Simulation summary

## Cs2Se2 in P-62m
HSE results
calculated band gap: 1.9 eV

## Cs2Na2ZrTe4 in C222
HSE results
calculated band gap: 2.5 eV

## RbNiI3 in P63/mmc
r2SCAN+rVV10 results
calculated band gap: 1.1 eV

## MgSnSe3 in P42/mnm
HSE results
calculated band gap: 1.8 eV